Calculated properties

zinc-blende GaAs (space group F-43m), O on As's site next to a vacancy of Ga, charge 0, spin 1, about Cs symmetry, nucleus: As with 3 Ga at 2.44 to 2.47 Å, 3.61 Å from the atom with the most spin
functional: DD-PBE0 on HSE06 geometries
remark: the isotropic part lacks core polarization
isotropic hyperfine coupling to arsenic-75: 212 MHz
axial hyperfine interaction parameter b for ⁷⁵As (where A∥ = a + 2b): 48.7 MHz